Simulation summary

amorphous InGaZnO4 of low density (4.75 g/cm³), O atom (bonded to 1 Ga and 2 Zn at 1.82 to 1.91 Å), defect-free, quenched sample 8; HSE06 on r2SCAN geometries (remark: such values missed their lab check; a learned potential made the glass); quadrupole coupling C_Q of ¹⁷O 4.73 MHz